Simulation summary

| Formula | System | Theory | Remark | Result |
|---|---|---|---|---|
| rearranged amorphous SiO2 with F | one impact of a neutral 50 eV Ar atom, normal incidence, impact parameters 0.56 Å to F (1.4 Å deep) and 0.92 Å to Si (2.3 Å deep), slab at 0 K, depth measured from the topmost host atom, positive inward | r2SCAN molecular dynamics | the slab is thin for this impact; one trajectory, not a mean; a learned potential made the glass | projectile depth at 29.5 fs 1.32 Å; projectile depth at 41.8 fs 1.60 Å; projectile depth at 70.1 fs 1.65 Å; projectile depth at 119.4 fs 1.27 Å; projectile depth at 189.5 fs 0.80 Å; projectile depth at 251.9 fs 0.45 Å |
| initially clean Si(100)-p(2×2) buckled-dimer surface with F at a coverage of 8.5 × 10¹⁴ cm⁻² | one impact of a neutral 25 eV Ar atom, 0° off-normal, 0 K slab, initial line of flight 0.78 Å from F (1.4 Å above z = 0) and 0.24 Å from Si (0.1 Å below), depth z positive into the slab from the outermost host atom | r2SCAN molecular dynamics | one trajectory, not a mean | projectile depth at 68.4 fs -0.90 Å; projectile depth at 109.2 fs -1.07 Å; projectile depth at 151.1 fs -1.46 Å; projectile depth at 235.1 fs -2.40 Å; projectile depth at 277.1 fs -2.90 Å |
| Mo(110)-(2×1)-O, 0.5 ML O in threefold hollow sites | one impact of a neutral 25 eV Ar atom, incident along the normal, on a line that passes 0.97 Å from Mo 0.1 Å below the top and 1.70 Å from Mo at the top, slab at 0 K, depths below the host's highest atom, negative above it | r2SCAN molecular dynamics | one trajectory, not a mean | projectile depth at 38 fs -0.88 Å; projectile depth at 53.2 fs -1.25 Å; projectile depth at 65.1 fs -1.79 Å; projectile depth at 76.2 fs -2.36 Å; projectile depth at 97.8 fs -3.52 Å; projectile depth at 108.6 fs -4.11 Å |
| β-Si3N4(0001) with 6.0 F per nm² and 6.0 NH per nm² | one impact of a neutral 50 eV Ar atom, perpendicular incidence, target point 0.1 Å from the highest Si, line 0.93 Å from F lying 1.1 Å above the top and 0.10 Å from Si lying 0.1 Å below the top, substrate at 0 K, depth zero at the host's highest atom and negative above it | r2SCAN molecular dynamics | one trajectory, not a mean | projectile depth at 0.8 fs -4.24 Å; projectile depth at 5 fs -3.59 Å; projectile depth at 9.2 fs -2.94 Å; projectile depth at 13.6 fs -2.30 Å; projectile depth at 18.7 fs -1.68 Å; projectile depth at 25 fs -1.13 Å |
| bare TiN(100) | one impact of a neutral 5 eV F atom, incident along the normal, on a line that passes 1.08 Å from N at the top and 1.12 Å from Ti 0.2 Å below the top, slab at 0 K, depths below the host's highest atom, negative above it | r2SCAN molecular dynamics | one trajectory, not a mean | projectile depth at 50.8 fs -1.52 Å; projectile depth at 62 fs -1.85 Å; projectile depth at 86.3 fs -2.21 Å; projectile depth at 122.5 fs -1.77 Å; projectile depth at 228.9 fs -1.57 Å; projectile depth at 304.7 fs -1.88 Å |
| chlorinated monoclinic HfO2(-111) with 2.3 terminal and 6.9 bridging Cl per nm² | one impact of a neutral 50 eV Ar atom, 0° off-normal, 0 K slab, initial line of flight 0.48 Å from Cl (1.1 Å above z = 0) and 1.72 Å from Hf (0.6 Å below), depth z positive into the slab from the outermost host atom | r2SCAN molecular dynamics | one trajectory, not a mean | projectile depth at 0.8 fs -4.77 Å; projectile depth at 5 fs -4.12 Å; projectile depth at 9.2 fs -3.47 Å; projectile depth at 13.5 fs -2.82 Å; projectile depth at 18.6 fs -2.20 Å; projectile depth at 27.7 fs -1.71 Å |
| initially bare Cu(111), after adding 9.1 Cl per nm² | one impact of a neutral 15 eV Ar atom, incident along the normal, aimed at a point 0.1 Å from the middle of the widest gap between the top atoms, on a line that passes 0.09 Å from Cu 0.5 Å below the top and 1.39 Å from Cu 2.5 Å below the top, slab at 0 K, depths below the host's highest atom, negative above it | r2SCAN molecular dynamics | one trajectory, not a mean | projectile depth at 79.6 fs -2.06 Å; projectile depth at 98.3 fs -2.71 Å; projectile depth at 116.6 fs -3.36 Å; projectile depth at 134.8 fs -4.01 Å |